Computed values

With harmonic transition-state theory on optB88-vdW//rev-vdW-DF2, we obtain for the reaction CH3C(CH3)N* + O* → CH3C(CH2)N* + OH* on the Co(0001) surface (remark: the same calculation in rev-vdW-DF2 missed its lab check on barriers) a log10 of the forward rate constant in s⁻¹ (200 °C, per site at unit coverages) of 3.0, a log10 of the forward rate constant in s⁻¹ (300 °C, per site at unit coverages) of 4.7, a log10 of the forward rate constant in s⁻¹ (400 °C, per site at unit coverages) of 5.9 and a log10 of the backward rate constant in s⁻¹ (300 °C, per site at unit coverages) of 8.2.

With harmonic transition-state theory on r2SCAN+rVV10//rev-vdW-DF2, we obtain for CH3CH2CH* → CH3CH2C* + H* on the Si/Ti-terminated C54-TiSi2(131) surface (lattice parameters a < b < c) (remark: the same calculation in rev-vdW-DF2 missed its lab check on barriers) a log10 of the forward rate constant in s⁻¹ (200 °C) of 4.6, a log10 of the forward rate constant in s⁻¹ (300 °C) of 6.1, a log10 of the forward rate constant in s⁻¹ (400 °C) of 7.1 and a log10 of the backward rate constant in s⁻¹ (300 °C, per site at unit coverages) of 7.7.

With harmonic transition-state theory on r2SCAN+rVV10//rev-vdW-DF2, we obtain for the reaction Ir(acac)(CO)2* → Ir(CH3C(O)CHC(CH2)O)(CO)2* + H* on Al/Ir-terminated IrAl(110) (acac: acetylacetonate) (remark: the same calculation in rev-vdW-DF2 missed its lab check on barriers) a log10 of the forward rate constant in s⁻¹ (200 °C) of 5.2, a log10 of the forward rate constant in s⁻¹ (300 °C) of 6.3, a log10 of the forward rate constant in s⁻¹ (400 °C) of 7.1, a log10 of the backward rate constant in s⁻¹ (300 °C, per site at unit coverages) of 0.7 and a log10 of the reaction probability per collision from the gas (300 °C) of 0.0.

Calculations on the dissociation of adsorbed BH3 into adsorbed BH2 and H on B-precovered Mo(110) (23.2 B atoms per nm²) (in-plane cell area 1.12 nm²) with harmonic transition-state theory on RPBE//rev-vdW-DF2 yield a log10 of the forward rate constant in s⁻¹ (200 °C) of 12.6, a log10 of the forward rate constant in s⁻¹ (300 °C) of 12.7, a log10 of the forward rate constant in s⁻¹ (400 °C) of 12.8 and a log10 of the reaction probability per collision from the gas (300 °C) of 0.0.

Calculations on SiI2OC(CH3)(CHC(CH3)(O))(a) → acac(a) + SiI2(a) on NiSi (111) with Ni/Si termination (acac: acetylacetonate) with harmonic transition-state theory on optB88-vdW//rev-vdW-DF2 (remark: the same calculation in rev-vdW-DF2 missed its lab check on barriers) yield a log10 of the forward rate constant in s⁻¹ (200 °C) of 4.7, a log10 of the forward rate constant in s⁻¹ (300 °C) of 6.3 and a log10 of the forward rate constant in s⁻¹ (400 °C) of 7.4.

Calculations on the reaction Cu(iPr-amd)* + H* → Cu* + HiPr-amd* on Cu(111) (HiPr-amd: N,N'-diisopropylacetamidine, iPr-amd: N,N'-diisopropylacetamidinate) with harmonic transition-state theory on optB88-vdW//rev-vdW-DF2 (remark: the same calculation in rev-vdW-DF2 missed its lab check on barriers; the saddle is only one stage's, and another may be higher; DFT didn't follow the whole path) yield a log10 of the forward rate constant in s⁻¹ (200 °C, per site at unit coverages) of 4.9, a log10 of the forward rate constant in s⁻¹ (300 °C, per site at unit coverages) of 6.3, a log10 of the forward rate constant in s⁻¹ (400 °C, per site at unit coverages) of 7.3 and a log10 of the backward rate constant in s⁻¹ (300 °C, per site at unit coverages) of 6.5.

Calculations on the loss of one H atom from adsorbed Ru(OH) to the Ru(0001) surface, leaving RuO* and H* with harmonic transition-state theory on rev-vdW-DF2 (remark: this method missed its lab check on barriers) yield a log10 of the forward rate constant in s⁻¹ (200 °C) of 0.1, a log10 of the forward rate constant in s⁻¹ (300 °C) of 2.1, a log10 of the forward rate constant in s⁻¹ (400 °C) of 3.6 and a log10 of the backward rate constant in s⁻¹ (300 °C, per site at unit coverages) of 3.0.

With harmonic transition-state theory on optB88-vdW//rev-vdW-DF2, we obtain for the reaction MoI2* → MoI* + I* on Mo/N-terminated β-Mo2N(001) (remark: the same calculation in rev-vdW-DF2 missed its lab check on barriers; the program warned about an electronic state) a log10 of the forward rate constant in s⁻¹ (200 °C) of 11.4, a log10 of the forward rate constant in s⁻¹ (300 °C) of 11.6 and a log10 of the forward rate constant in s⁻¹ (400 °C) of 11.7.